Formula  Space group  Case  Theory  Remark  Highest phonon wavenumber at q = 0 (without LO–TO splitting) [cm^-1]
BaLaAgS3  Cmcm  +1.5% uniaxial strain along [001]  DFT-HSE06  without LO-TO splitting  267